With one-shot HSE06 on r2SCAN+rVV10 orbitals and geometries, we obtain for a free-standing ZrO$_{2}$ slab (parent phase: polar orthorhombic Pca21, orientation: (101), cation layers: 6) (uncapped clean surfaces, c-axis polar) (remark: not checked against measurements) a total energy of the corresponding bulk phase relative to the bulk m-phase (P21/c) of 62.4 meV per cation. Calculations on a free-standing Hf$_{0.5}$Zr$_{0.5}$O$_{2}$ slab (parent phase: polar orthorhombic Pca21, orientation: (111), cation layers: 5) (polar axis c, Hf and Zr in alternate planes, in-plane lattice relaxed, with areas as cut, bare) with r2SCAN+rVV10 (remark: not checked against measurements) yield a total energy of the corresponding bulk phase relative to the bulk m-phase (P21/c) of 38.7 meV per cation and an E$_{vac}$(P+ face) − E$_{vac}$(P− face) of -2.10 eV. With LDA on r2SCAN+rVV10 geometries, we obtain for a free-standing HfO$_{2}$ slab (parent phase: polar orthorhombic Pca21, orientation: (101), cation layers: 8) (polar c axis, 1×2 supercell, 1 OH⁻ adsorbed on the positive surface and as many H⁺ on the negative surface per 73 Å² cell) (remark: not checked against measurements) a total energy of the corresponding bulk phase relative to the bulk m-phase (P21/c) of 48.6 meV per cation.